* monoclinic ZrO2 (P21/c), N on O's site next to Y on Zr's site, charge -1, spin 1/2, on the O site with 4 Zr at a mean 2.21 Å, about C1 symmetry, nucleus: Zr with 6 O at 2.07 to 2.25 Å and 1 N at 2.25 Å, 2.25 Å from the atom with the most spin: DD-PBE0 on HSE06 geometries (remark: this charge is never the stable one; the sign means little, as η is near 1) quadrupole coupling eQVzz/h of ⁹¹Zr -21.2 MHz